DFT results

| compound | case | theory | remark | (+3/+2) charge transition level above the VBM of monolayer WS2 [eV] |
|---|---|---|---|---|
| V_O + H near the interface of amorphous HfO2 on single-layer WS2 | at a depth of 1.1 Å in amorphous HfO2 from interface 1 | HISS | one site in one model; one charge is only metastable; the passivant doesn't stay bonded at the defect; includes a wider rearrangement of the stack; the same calculation in HSE06 missed its lab check | 3.99 |